Calculated properties

According to HSE03, the (10-10) face of dinickel silicide (Ni2Si) (P-62m) (5.5 Å slab) (remark: doubtful: it includes the strain energy of another functional's geometry) has a surface energy σ of 2.24 J m-2.
At the LDA level, the (001) face of AlCoRu (Cmcm) (6.4 Å slab) (remark: doubtful: it includes the strain energy of another functional's geometry) shows a surface energy σ of 2.37 J m-2.
According to HSE06, the (11-20) face of Ni3Pd (R-3m) (7.7 Å slab) (remark: doubtful: it includes the strain energy of another functional's geometry) has a surface energy σ of 1.53 J m-2.
According to HISS, the (10-10) face of Zn2Ni3Ti (P-3m1) (10.6 Å slab) (remark: doubtful: it includes the strain energy of another functional's geometry) has a surface energy σ of 2.06 J m-2.
At the r2SCAN level, the (10-10) surface of Mg3Y3Au2Ga (P-62m) (19.7 Å film) shows a surface energy σ of 1.33 J m-2.
At the r2SCAN level, the (110) face of WTa (Fd-3m) (9.1 Å slab) shows a surface energy σ of 3.00 J m-2.
According to HSE06, the (001) face of BiIrO4 (P21/c) (11.0 Å slab) (remark: doubtful: it includes the strain energy of another functional's geometry) has a surface energy σ of 0.68 J m-2.
According to HSEsol, the (110) surface of Ta4Ru3Al (P4/mmm) (8.5 Å film) (remark: doubtful: it includes the strain energy of another functional's geometry) has a surface energy σ of 2.30 J m-2.